First-principles data

With PET-OMAD-S (machine-learned potential), we obtain for Ga2Al2Se3S3 (space group Cm) a Voigt–Reuss–Hill shear modulus of 29.57 GPa, a Young's modulus E in the Hill approximation of 76.17 GPa, a highest zone-center phonon frequency of the computed cell of 440.2 cm-1, a ΔH_mix relative to GaAlS3 (Cm) and GaAlSe3 (Cm) of 3.886 meV/atom, a VRH Poisson's ratio of 0.288 and a polycrystalline longitudinal sound velocity of 4.805 km/s.
With MACE-MPA-0 (machine-learned potential), we obtain for MgCu2TiO4 (space group C2/m) a Voigt–Reuss–Hill shear modulus of 52.66 GPa and a Young's modulus E in the Hill approximation of 139.4 GPa.
Calculations on Sn2Si3Ge5 (space group R3m) with GFN1-xTB (tight binding) yield a Voigt–Reuss–Hill shear modulus of 30.20 GPa, a Young's modulus E in the Hill approximation of 78.95 GPa, a C11 of 112.0 GPa, a C12 of 47.84 GPa, a C13 of 42.22 GPa and a C33 of 126.3 GPa.
With PET-OMAD-S (machine-learned potential), we obtain for Mg3Cd5Hg2S2Se8 (space group Pm) a Voigt–Reuss–Hill shear modulus of 13.75 GPa, a Young's modulus E in the Hill approximation of 37.83 GPa, a highest zone-center phonon frequency of the computed cell of 339.1 cm-1, a ΔH_mix relative to Cd4HgSSe4 (R3m) and Mg4HgSSe4 (R3m) of 5.630 meV/atom, a VRH Poisson's ratio of 0.376 and a polycrystalline longitudinal sound velocity of 3.596 km/s.